First-principles data

[DFT (PBEsol)] HfZrCu2 in P4mm, on the lattice of HfZrAg2: phonon-induced electrical resistivity parallel to the basal plane at 300 K = 24.77 μΩ-cm, phonon contribution to the c-axis resistivity at 300 K = 37.56 μΩ-cm, EPC constant λ = 0.438, electron mean free path at 300 K = 4.755 nm
[DFT (PBEsol)] Y3GaN in Pm-3m, +1.6% uniaxial strain along [001]: phonon-induced electrical resistivity parallel to the basal plane at 300 K = 26.29 μΩ-cm, phonon contribution to the c-axis resistivity at 300 K = 26.39 μΩ-cm, EPC constant λ = 0.233, electron mean free path at 300 K = 8.994 nm